Zn4Se3S (P-43m) / HSE06 / complexity factor of the electrons in HSE06 1 / electron mass in HSE06, in the lightest direction 0.16 mₑ / electron mass in HSE06, in the heaviest direction 0.16 mₑ / least vertical distance from the electrons' band to the next, near its edge, in HSE06 1.17 eV / assured complexity factor of the electrons in HSE06 1 / assured density-of-states mass of the electrons in HSE06 0.15 mₑ